1. NiSrS<sub>3</sub> [No. 194]: DFT (LDA) D(E) averaged from about 0.4 eV below to about 0.4 eV above E<sub>F</sub> 0.556 states/eV per atom
2. AlGa<sub>3</sub>N<sub>2</sub>As<sub>2</sub> [No. 156], silicon on the arsenic site (Si<sub>As</sub>) (next to 1 Al and 3 Ga), on 1 of 8 sublattice sites: DFT-PBEsol D(E) averaged from about 0.4 eV below to about 0.4 eV above E<sub>F</sub> 0.154 states/eV per atom
3. Al<sub>2</sub>Ni<sub>3</sub>PdZr<sub>2</sub> [No. 156], neutral nickel-on-aluminum antisite (Ni<sub>Al</sub>) (next to 6 Ni), 32-atom supercell: optPBE-vdW D(E) averaged from about 0.4 eV below to about 0.4 eV above E<sub>F</sub> 0.670 states/eV per atom
4. CrRh3 [Pm-3m]: DFT-PBEsol D(E) averaged from about 0.4 eV below to about 0.4 eV above E<sub>F</sub> 0.989 states/eV per atom, spin polarisation near the Fermi level 34.55 %, max. atomic spin moment m<sub>s</sub> 1.678 μ_B